Calculated properties

| Compound | Space group | Case | Functional | Remark | Result |
|---|---|---|---|---|---|
| reaction Al(N(CH3)2)3* → Al(N(CH3)2)2* + N(CH3)2* on Al-terminated RuAl(100) precovered with 11.2 F per nm² | - | lateral cell area: 1.61 nm² | RPBE//rev-vdW-DF2 | the barrier may be too high, as the path starts above the reactants' lowest state; the layer rearranges into a higher form than its reference, and a lower one may exist; the search may have missed a lower arrangement of the layer; it binds differently on the clean surface | energy of the transition state less that on the clean surface, both relative to the gas 0.26 eV |
| amorphous In-Ga-Zn-O (In:Ga:Zn = 3:1:1) | - | Zn atom (neighbours O at 1.90, 1.92 and 2.04 Å; H at 1.76 Å; nearest metal In at 3.03 Å; 1.71 Å from the defect) at an O vacancy holding one H (charge +1; as H on metal; the missing O was bonded to 2 In and 2 Zn; nearest metals Zn at 1.7 Å, Zn at 1.8 Å, In at 2.5 Å, In at 2.7 Å and Zn at 3.6 Å) | r2SCAN ΔSCF | not checked against measurements; a learned potential made the glass; without the cell's charged background, about 0.2 eV higher per unit of positive charge | core-level Zn 2p binding-energy shift (relative to its element's mean in the defect-free film) 0.62 eV |
| orthorhombic titanium disilicide (TiSi2) | Cmcm | diffusion of interstitial osmium, a < c < b | DFT-r2SCAN | - | Bader charge of Os (in the lowest state) -3.51 e; magnetic moment of Os (in the lowest state) 0 μB; relaxation volume (in the lowest state) 27.9 Å³; shortest Os-Si distance (in the lowest state) 2.22 Å; shortest Os-Ti distance (in the lowest state) 2.78 Å |
| dried amorphous SiO2, with strained, exposed Si and 1.4 free OH per nm² | - | surface O atom (bonded to Si, and to Si of the adsorbate; 0.9 Å below the adsorbate-free surface's top heavy atom) beside reacted SiH3(NMe2) (split into C2H8NSi (on O) and H (on Si)), coverage 0.69 per nm² | r2SCAN+rVV10 | one small patch, and a learned potential made the glass; the surface is metastable, as it has a lower form; other products may be lower | bond length O-Si 1.60 Å; bond length O-Si (to the adsorbate) 1.62 Å |
| cubic molybdenum (Mo) | Im-3m | random substitution of molybdenum by arsenic, concentration of 3.0 per 100 host sites | DFT-PBEsol | - | density of states at the Fermi level 0.58 states/(eV atom) |
| amorphous In-Ga-Zn-O (In:Ga:Zn = 1:2:1) | - | In atom (bonded to 6 O; 3.39 Å from the defect) at an O vacancy with one H 3.5 Å away (charge -1; as H on metal; the missing O was bonded to 1 In and 2 Ga; the metals nearest to the vacant site are In at 1.5 Å, Ga at 1.7 Å, In at 2.6 Å, Ga at 2.9 Å and Ga at 3.2 Å) | HSE06 on r2SCAN geometries | such values missed their lab check, which had only other elements; a learned potential made the glass; metals trap two of the electrons, and in HSE06 such forms are almost never as stable as charge +1 | quadrupole coupling C_Q of ¹¹⁵In 251 MHz |
| third intermediate in the aqueous cleavage of the Si-O bond of SiF3-OSn(OH)3 (a cluster model of a silicate of Sn) by water | - | 3 further explicit waters, in pure water, associative path; at this point: adduct | ωB97M-V/SMD//B3LYP-D4 | - | Si-O Wiberg bond order (bond to the leaving group) 0.50; intrinsic atomic orbital charge on the central Si 2.03 e; intrinsic atomic orbital charge on the leaving O -0.84 e |
| antimony telluride (Sb2Te3) | - | primary knock-on antimony atom, tetradymite structure, PKA bonded to 6 Te, 140-atom supercell at 0 K, r2SCAN+rVV10 lattice constants, recoil direction [-0.07 1 -0.93 -0.04], 44° off the nearest bond direction, impact parameter 2.0 Å to the Sb atom 3.8 Å ahead, single trajectory at a PKA energy of 9.95 eV | HSE06 on r2SCAN geometries | not checked against measurements | potential energy over the perfect crystal's (at the trajectory's highest frame) 7.05 eV |
| amorphous In-Ga-Zn-O (In:Ga:Zn = 1:1:2) | - | O atom (bonded to 4 Zn at 1.93 to 2.06 Å), defect-free quenched configuration #8 | r2SCAN with semicore states | such values missed their lab check; a learned potential made the glass | quadrupole coupling C_Q of ¹⁷O -2.63 MHz |
| Sr/Hf co-doped zinc-blende GaN (12.5% Sr and 12.5% Hf, as fractions of cation sites) | - | cell and ions relaxed to zero stress, single Ga36Sr6Hf6N48 SQS cell | HSE06 on r2SCAN+rVV10 geometries | not checked against measurements | highest filled level relative to the wurtzite phase's (aligned at the anions) -0.22 eV; lowest empty level relative to the wurtzite phase's (aligned at the anions) -0.10 eV |
| (110) face of silicon with every top atom singly terminated by hydrogen and a subsequent HF loading of 0.8 nm⁻² | - | recoil ejection of F from the surface, 1.25 nm² slab at 0 K, outermost F with 1 bond to substrate Si, launched at 7.243 eV along the outward normal, single run | r2SCAN molecular dynamics | - | force pulling the F back (at 6.53 fs) 3.84 eV/Å; force pulling the F back (at 14.21 fs) 3.16 eV/Å; force pulling the F back (at 23.13 fs) 2.23 eV/Å; force pulling the F back (at 33.63 fs) 1.21 eV/Å; force pulling the F back (at 45.63 fs) 0.75 eV/Å; force pulling the F back (at 60.63 fs) 0.42 eV/Å |
| amorphous InGaO_x (In/Ga = 2/1) | - | In atom (bonded to 6 O at 2.10 to 2.24 Å), defect-free quenched configuration #3 | LAK on r2SCAN geometries | such values missed their lab check, which had only other elements; a learned potential made the glass | quadrupole coupling C_Q of ¹¹⁵In 118 MHz |
| gas-phase formation of ScBr2Cl and SiBrCl3 from ScBr3 and SiCl4 via ligand exchange | - | - | transition-state theory with Eckart tunneling on PW6B95-D3(BJ)//ωB97X-D3(BJ) | not checked against measurements | log10 of the rate constant in cm³ molecule⁻¹ s⁻¹ (100 °C, high-pressure limit) -20.1; log10 of the rate constant in cm³ molecule⁻¹ s⁻¹ (200 °C, high-pressure limit) -19.0; log10 of the rate constant in cm³ molecule⁻¹ s⁻¹ (300 °C, high-pressure limit) -18.2; log10 of the rate constant in cm³ molecule⁻¹ s⁻¹ (400 °C, high-pressure limit) -17.7 |
| cubic rhodium aluminide (RhAl) | Pm-3m | vacancy-mediated migration of iridium, on the Rh sublattice, in a pair with one Rh vacancy | RPBE on r2SCAN geometries | not checked against measurements; activation energies built on it missed their lab check | migration barrier (in all three dimensions) 3.86 eV; top of the highest hop in which the guest moves (above the lowest guest-vacancy pair) 3.86 eV |
| HfO2 (polar orthorhombic Pca2₁) doped with Ca on 6.25% of the cation sublattice and charge-balanced by vacancies on 3.12% of O sites | - | +2% biaxially strained (111) film, disorder represented by a single Hf30Ca2O62 SQS, concerted polarization flip via Pbcm as the oxygens pass between cations from one side of their plane to the other | DFT (LDA) | the same calculation in r2SCAN+rVV10 missed its lab check; real films switch at far lower fields | intrinsic coercive field from the path's steepest slope (forward) 22.0 MV/cm; intrinsic coercive field from the path's steepest slope (backward) 20.3 MV/cm |
| bare anatase TiO2(101) | - | ordered monolayer of the phosphonic acid C6H6F9O3P (R-PO(OH)2 → RPO3H* + H*, R = 1H,1H,2H,2H-perfluorohexyl, H* on a surface anion) | BEEF-vdW on rev-vdW-DF2 geometries | this kind of calculation missed its lab check | packing density with the lowest energy per molecule (out of 2.07, 2.58 and 3.45) 3.45 molecules/nm² |
| monoclinic HfO2(001)/amorphous SiO2 stack | - | O vacancy (charge +1; spin moment 1 μB; 5.9 Å into the monoclinic HfO2 from the interface; nearest its centre are Hf at 2.1 Å, Hf at 2.2 Å and Hf at 2.2 Å) in a stack | PBEsol on HSE06 geometries | atoms' shifts narrowly missed their lab check; one small model of the interface | initial-state Hf 4f binding-energy shift caused by the defect (one atom 2.1 Å from the defect's centre) 0.27 eV; initial-state Hf 4f binding-energy shift caused by the defect (one atom 2.2 Å from the defect's centre, the lower in value of 2 sorts there) 0.17 eV; initial-state Hf 4f binding-energy shift caused by the defect (one atom 2.2 Å from the defect's centre, the higher in value of 2 sorts there) 0.33 eV; initial-state O 1s binding-energy shift caused by the defect (one atom 2.3 Å from the defect's centre) 0.53 eV; initial-state O 1s binding-energy shift caused by the defect (one atom 2.6 Å from the defect's centre) 0.37 eV; initial-state O 1s binding-energy shift caused by the defect (one atom 2.7 Å from the defect's centre, the lower in value of 2 sorts there) 0.27 eV |
| (0001) surface of β-Si3N4 terminated by NH2 (6.0 nm⁻²) and NH (6.0 nm⁻²) | - | etch step (*N)2(*NH)Si(OCH3) + HF(g) → (*N)2SiF(OCH3)···*NH2 (HF adding across the Si-N back bond (to *NH)), 1.50 nm² slab model | transition-state theory on HSE06-D3(BJ)//r2SCAN+rVV10 with a CCSD(T) cluster correction | r2SCAN+rVV10 missed its lab check on barriers | log10 of the rate constant of crossing the barrier in s⁻¹ (from the adsorbed state, 25 °C) -16.5; log10 of the rate constant of crossing the barrier in s⁻¹ (from the adsorbed state, 250 °C) -4.0; log10 of the rate constant of crossing the barrier in s⁻¹ (from the adsorbed state, 600 °C) 2.5 |
| amorphous InGaO_x (In/Ga = 1/1) | - | In atom (with a share of the trapped electrons; neighbours O at 2.15, 2.17, 2.18 and 2.23 Å; nearest metal In at 2.96 Å; 3.28 Å from the defect) at interstitial H (charge -1; as a hydroxyl; nearest metals Ga at 2.4 Å, In at 2.5 Å, In at 2.6 Å, Ga at 3.1 Å and In at 3.2 Å) | DFT-r2SCAN | not checked against measurements; a learned potential made the glass; metals trap two of the electrons, and in HSE06 such forms are almost never as stable as charge +1; includes a lasting rearrangement of the glass; without the cell's charged background, about 0.2 eV higher per unit of positive charge; with the core hole its sign may differ | initial-state In 1s binding-energy shift (relative to its element's mean in the defect-free film) 0.61 eV; initial-state In 1s binding-energy shift (relative to the same atom without the defect) 0.34 eV |
| a shorted capacitor of polar (Pca21) ZrO2 (001) between W(110) electrodes | - | 8 cation planes thick, bcc W strained to fit the film, abrupt single-domain model, polarization counted from cubic fluorite, with 1/2 N added for each outermost cation at its top interface, polarized toward the top interface | RPBE on r2SCAN+rVV10 geometries | the same calculation in HSE06 missed its lab check | electron barrier (interface that the polarization points away from) 1.34 eV; electron barrier (interface that the polarization points toward) 1.29 eV; hole barrier (interface that the polarization points away from) 2.62 eV; hole barrier (interface that the polarization points toward) 2.68 eV |
| NiCl adsorbate on the NiSi(111) slab with mixed Ni–Si termination and a pre-existing H adlayer of 2.6 atoms/nm² | - | lateral cell area: 1.16 nm² | rev-vdW-DF2 | the layer rearranges into a higher form than its reference, and a lower one may exist | shortest bond from adsorbate Ni to surface Si 2.23 Å; shortest bond from adsorbate Ni to surface Ni 2.50 Å; shortest bond from adsorbate Cl to surface Si 2.22 Å; Ni-Cl bond length within the adsorbate 2.31 Å |
| regular Si-Si bond with added 2 H near the interface of Si4O5N2 on Si(001) | - | 0.1 Å from interface 2 on the amorphous Si4O5N2 side | HISS | one site in one model; one charge is only metastable; the passivant doesn't stay bonded at the defect; the defect moves or rebonds away from this site; includes a wider rearrangement of the stack; the same calculation in HSE06 missed its lab check | transition level above valence band of Si (+1/0) -0.70 eV |
| indium nitride (InN) | - | Mn_i center, Mn chemical potential of -1.12 eV relative to its elemental reference | r2SCAN with HSE06 band edges | an unsure finite-size correction; a lower state may be missing; not checked against measurements | formation energy with Fermi level at valence band top (charge +3) 0.27 eV; formation energy with Fermi level at valence band top (charge +2) 0.29 eV; formation energy with Fermi level in mid gap 0.97 eV |
| clean Rh(111) surface | - | C atom (bonded to 3 C, and to Rh of the surface) of intact adsorbed Pt(MeCp)Me3, surface coverage 1.01 nm⁻² | r2SCAN ΔSCF on r2SCAN+rVV10 geometries | not checked against measurements; partly dissociated, with a bond stretched by over 18% | core-level C 1s binding-energy shift (relative to C bonded to 3 C and Pt in gaseous Pt(MeCp)Me3, after adding the adsorbate-free surface's work function) -1.82 eV; initial-state part of the C 1s shift (relative to C bonded to 3 C and Pt in gaseous Pt(MeCp)Me3, after adding the adsorbate-free surface's work function) 0.77 eV; final-state (screening) part of the C 1s shift (relative to C bonded to 3 C and Pt in gaseous Pt(MeCp)Me3, after adding the adsorbate-free surface's work function) -2.59 eV |